DFT results

AlCuNi2 (I4/mmm), (001) in-plane biaxial strain of +0.5%; r2SCAN; unit-cell edge length a: 3.752 Å; length of lattice vector c: 6.407 Å; mass density: 7.654 g cm⁻³; mean nearest-neighbor separation: 2.467 Å; shortest Al–X distance (X in the first shell): 2.467 Å; longest Al–neighbour distance in the first coordination sphere: 2.653 Å
LuVO4 (lutetium orthovanadate) (Cmcm); r2SCAN; unit-cell edge length a: 5.764 Å; unit-cell parameter b: 8.594 Å; length of lattice vector c: 6.925 Å; mass density: 5.614 g cm⁻³; mean nearest-neighbor separation: 1.785 Å; vs expt.: LuVO4 (zircon-type, I41/amd): density 6.266 g/cm³ (single crystal, 296 K, X-ray density, single-crystal X-ray diffraction)